{"compound": "amorphous indium gallium zinc oxide with an atomic ratio of In:Ga:Zn = 1:1:4", "system": "O atom (neighbours Zn at 1.90 Å (which has 5 O), Zn at 1.90 Å (4 O), Zn at 1.94 Å (4 O)), quenched, defect-free, sample ID 5, 1 eV broadening applied, energy calibrant: measured ZnO peak", "method": "LAK with a full core hole on r²SCAN geometries", "remark": "such values missed their lab check; a learned potential made the glass", "onset of the O K-edge absorption (where the cross-section reaches 0.25 Mb) [eV]": 531.58, "centroid of the O K-edge absorption (over 528 to 548 eV) [eV]": 538.63, "peak energy of the O K-edge absorption (1st of 3 peaks) [eV]": 533.6, "peak energy of the O K-edge absorption (2nd of 3 peaks) [eV]": 541.3, "peak energy of the O K-edge absorption (3rd of 3 peaks) [eV]": 543.0}
{"compound": "the reaction SiBrI2* → SiBrI* + I* on Sc/Si-terminated ScSi(010) (axes c < a < b)", "method": "optB88-vdW//rev-vdW-DF2", "remark": "the same calculation in rev-vdW-DF2 missed its lab check; further bonds break past the saddle", "activation barrier from the adsorbed reactant [eV]": 0.02}
{"compound": "hydroxylated monoclinic HfO2 (001) with a bridging OH density of 7.6 nm⁻²", "system": "reaction O-H* + O-AlMe2* → (O)2AlMe* + CH4 (later ligand exchange; following O-H* + AlMe3 → O-AlMe2* + CH4; the grafted Al is bonded to two O and one OH of the surface), A_cell = 1.06 nm²", "method": "rev-vdW-DF2//r²SCAN+rVV10", "remark": "not checked against measurements", "reaction energy (to the separated products, at the best site found) [eV]": -0.95}
{"compound": "indium phosphide", "space_group": "P6_3mc, No. 186", "system": "wurtzite, (10-10)[-12-10] shear, all other stress components relaxed", "method": "r2SCAN", "volume change (at 1.4% shear strain) [%]": 0.0, "volume change (at 3.5% shear strain) [%]": 0.0, "volume change (at 7% shear strain) [%]": -0.1, "volume change (at 10.5% shear strain) [%]": -0.3, "volume change (at 14% shear strain) [%]": -0.6, "volume change (at 17.5% shear strain) [%]": -1.0}
{"compound": "(101) surface of α-cristobalite SiO2 with a single-silanol density of 4.9 nm⁻²", "system": "N atom (in C8H17FeN2; bonded to 2 C and Fe; accepting an H bond from O; one of 2 alike) of the adsorbed product of the step O-H* + Fe(iPr-amd)2 → O-Fe(iPr-amd)* + HiPr-amd (iPr-amd = N,N'-diisopropylacetamidinato), surface coverage 0.61 nm⁻²", "method": "r²SCAN ΔSCF on r²SCAN+rVV10 geometries", "remark": "not checked against measurements; the product may have lower forms; less sure, as electrons probably drifted into a level that the hole pulls down", "core-level N 1s binding-energy shift (relative to N bonded to 3 H in gaseous NH3) [eV]": -2.38, "final-state (screening) part of the N 1s shift (relative to N bonded to 3 H in gaseous NH3) [eV]": -2.96}
{"compound": "SiH3CH3* on Si-terminated C54-TiSi2(111) precovered by Br* at 8.8 nm⁻²", "system": "slab cell with a surface area of 1.36 nm²", "method": "RPBE//rev-vdW-DF2", "remark": "the same calculation in rev-vdW-DF2 missed its lab check on clean surfaces; the surface itself rearranges; an adsorbed state may be short-lived; the layer has a lower arrangement that the search missed; the search may have missed a lower arrangement of the layer; may include a further rebuilding of the surface; the layer is metastable; it binds differently on the clean surface", "change in adsorption energy from the clean surface (positive if weaker) [eV]": -0.06}
{"compound": "bare 4H-SiC (11-20) slab", "system": "etch step PF3(g) → F (on 1 Si) + PF2 (on 1 C) (PF3 breaking its P-F bond), 1.07 nm² slab cell", "method": "RPBE//r²SCAN+rVV10", "remark": "not checked against measurements", "adsorption energy before reaction (negative if bound) [eV]": -0.04, "reaction energy (from the separated reactants to the product) [eV]": -1.68}
{"compound": "gas-phase TS for protolytic formation of TiBr2Cl2 from TiBr3Cl and HCl with release of HBr", "system": "reaction path with 2S+1 = 1", "method": "ωB97X-D3(BJ)", "Ti-Br distance (breaking bond) [Å]": 2.64, "Ti-Br Mayer bond order (breaking bond)": 0.65, "H-Cl distance (breaking bond) [Å]": 1.54, "H-Cl Mayer bond order (breaking bond)": 0.46, "Ti-Cl distance (forming bond) [Å]": 2.43, "Ti-Cl Mayer bond order (forming bond)": 0.69}
{"compound": "isolated slab with 6 metal-atom layers built from bulk P21/c Hf0.5Zr0.5O2 in the (-111) orientation", "system": "Hf/Zr alternating plane by plane, clean surfaces, 1 substitutional Ba at Hf sites with 1 O vacancy in a 44 Å² lateral cell, dopants in the surface cation layer", "method": "one-shot HSE06 on r²SCAN+rVV10 orbitals and geometries", "remark": "not checked against measurements; the k-mesh can miss a band edge", "ionisation energy (face near the dopants) [eV]": 5.75, "ionisation energy (far face) [eV]": 7.59, "electron affinity (face near the dopants) [eV]": 0.61, "electron affinity (far face) [eV]": 2.45, "calculated band gap (counting any surface states) [eV]": 5.1}
{"compound": "Al2SbAs", "space_group": "P-4m2, No. 115", "system": "C_Al, atomically ordered alloy, growth limit most favourable to defect formation, carbon and aluminum chemical potentials of 0 and -0.48 eV, respectively, measured from the elements", "method": "r²SCAN+rVV10 with HSE06 band edges", "remark": "not checked against measurements", "formation energy with Fermi level at valence band top (charge +1) [eV]": 3.77, "formation energy with Fermi level at valence band top (charge 0) [eV]": 4.58, "formation energy with Fermi level at valence band top (charge -1) [eV]": 5.75, "formation energy with Fermi level in mid gap [eV]": 4.44}
{"compound": "HfSiO4", "space_group": "I41/amd", "system": "P on Si's site next to Y on Hf's site, charge 0, atom: Y with 8 O at 2.22 to 2.43 Å, part of the defect", "method": "r2SCAN", "Bader charge of Y (ground state) [e]": 2.30}
{"compound": "β-Si3N4(0001) with NH2 at 6.0 × 10¹⁴ cm⁻² and NH at 6.0 × 10¹⁴ cm⁻²", "system": "reaction N-H* + Ge(OMe)4 → N-Ge(OMe)3* + MeOH (first ligand exchange), A_cell = 1.50 nm²", "method": "r²SCAN+rVV10", "calculated gap of the thin slab with its surface states (before the step) [eV]": 3.70, "calculated gap of the thin slab with its surface states (at the transition state) [eV]": 3.80, "calculated gap of the thin slab with its surface states (after the step, with any gaseous product gone) [eV]": 3.70}
{"compound": "the gas-phase ion-pair formation e⁻ + IrF(CO)3 → Ir(CO)3⁺ + F⁻ + e⁻", "method": "CCSD(T)//ωB97X-D3(BJ)", "remark": "not checked against measurements", "thermochemical threshold energy at 0 K [eV]": 8.98}
{"compound": "substitutional nitrogen (N_O) with additional hydrogen near the a-Al2O3/a-In3GaZn2O8 heterointerface", "system": "6.9 Å into the a-In3GaZn2O8 from interface 1", "method": "HSE06", "remark": "one site in one model; a metastable level; the glass itself may hold the carrier; includes a wider rearrangement of the stack; this method missed its lab check", "transition level above valence band of amorphous In3GaZn2O8 (+4/+3) [eV]": 1.72}
{"compound": "osmium monosilicide", "space_group": "Pm-3m, No. 221", "system": "unsupported Ø 1.15 nm nanowire with [100] axial orientation, made, modeled as a periodic Os12Si12 cell of 24 atoms", "method": "PBEsol + non-self-consistent spin-orbit coupling on rescaled r²SCAN geometries", "remark": "run without spin, though it may be magnetic", "density of states at the Fermi level [states/(eV atom)]": 0.637}
{"compound": "rhombohedral (R3m) InGaZnO4 in which 4% of the In is replaced by Hf ([Hf] = 4.9×10²⁰ cm⁻³)", "system": "layered host with Ga and Zn in separate planes, neutral periodic dopants, undoped r2SCAN lattice kept, Wyckoff site symmetry 3m, no SOC", "method": "TASK on r²SCAN geometries", "remark": "the same calculation in HSE06 missed its lab check; another form is close in energy, and other methods may prefer it", "Fermi level above the valence band edge [eV]": 3.376, "rise of the absorption edge [eV]": 0.713, "optical effective mass of the electrons [m_e]": 0.373, "unscreened plasma energy [eV]": 1.35}